Calculated properties

Task: estimate the r2SCAN meta-GGA result for Sc4Ru2Sn5 [P2/m].
Answer: shortest Sc–Ru distance 2.66 Å, shortest Ru–Sn distance 2.73 Å and shortest Sn–Sn bond length 3.08 Å

Q: What does r2SCAN meta-GGA give for orthorhombic NaAs [No. 19]?
A: The average electron effective mass is 0.39 m_e.

Q: What does r2SCAN meta-GGA give for cubic FeBe5 [No. 216]?
A: The magnetization M is 0.00 μB/atom.

Q: What does r2SCAN meta-GGA give for YScUO6 [P-31c]?
A: The r2SCAN-calculated gap in the absence of spin-orbit effects is 2.31 eV.